Calculated properties

## product complex of the gas-phase ligand exchange Ru(acac)2(CO)2 + SiH2Cl2 → Ru(acac)Cl(CO)2 + SiH2ClOC(CH3)(CHC(CH3)(O)), singlet; acac: acetylacetonate
ωB97X-D3(BJ) results
entropy at 298 K and 1 bar relative to the separated reactants: -179.8 J/(mol K)
Ru-Cl distance (additional bond between the two reactants): 2.49 Å
Ru-Cl Mayer bond order (additional bond between the two reactants): 0.46
total Hirshfeld charge on the first reactant's atoms: 0.27 e

## gas-phase reaction CH3CH2SH + SiH(NH2)3 → H2 + Si(NH2)3(SCH2CH3), second reactant: a molecular model of a hydride on nitride; surface modeled: silicon nitride
CCSD(T)//ωB97X-D3(BJ) results
remark: not checked against measurements
activation enthalpy at 298 K (from separated reactants, singlet path): 157.7 kJ/mol

## wurtzite GaN with Zn on 4.17% of the cation sites and O on 4.17% of the anion sites, stress-free, one quasi-random Ga46Zn2N46O2 cell, single domain
DFT (LDA) results
remark: not checked against measurements
piezoelectric constant e33: 0.83 C/m²
piezoelectric constant e31: -0.46 C/m²
piezoelectric constant e15: -0.32 C/m²
piezoelectric constant e31,f of a clamped film: -0.67 C/m²

## CF3CCF2⁻ + F dissociation channel of isolated C3F6⁻, parent molecule: hexafluoropropene
ωB97M-V//ωB97X-D3(BJ) results
remark: not checked against measurements
dissociation energy at 0 K: 2.40 eV

## beta-Si3N4, complex of P on the Si site and P on the Si site (PSi–PSi), charge -2, C1 symmetry, local vibrational mode: the 3rd highest of 4 found about its light atoms, in a phonon gap
DFT-r2SCAN results
remark: its lab check passed, but had no case like this; further local modes may be missing
harmonic wavenumber: 800 cm-1

## added oxygen atom in amorphous W36Si14N50, in one cell, at the highest saddle of the easiest endless path, with nearby atoms Si 1.80, W 2.03, W 2.13 Å away, without zero-point energy
DFT-r2SCAN results
remark: not checked against measurements; for H in metallic glasses such barriers are mostly above the measured ones; a learned potential made the glass
activation energy of permeation (per atom, from triplet O2 gas): -0.62 eV
activation energy of diffusion: 3.68 eV

## a-Al2O3 on (-201)-oriented β-Ga2O3, Al atom (bonded to 6 O at 1.83 to 2.06 Å; 2.2 Å into the amorphous Al2O3 from the interface) in a stack
DFT-HSE06 results
remark: one small model of the interface; the glass has partly ordered
intrinsic-atomic-orbital (IAO) charge of Al (ground state): 1.26 e

## Ga2O3 in the amorphous phase, O atom (of a hydroxyl; neighbours Ga at 1.86 Å (which has 4 O), Ga at 1.96 Å (5 O); H at 0.994 Å; 0.99 Å from the defect) at interstitial H (charge +1; as a hydroxyl; nearest metals Ga at 2.4 Å, Ga at 2.5 Å, Ga at 2.6 Å, Ga at 2.7 Å and Ga at 3.2 Å)
LAK on r²SCAN geometries results
remark: such values missed their lab check; a learned potential made the glass
quadrupole coupling C_Q of ¹⁷O: 6.08 MHz
field-gradient asymmetry η: 0.73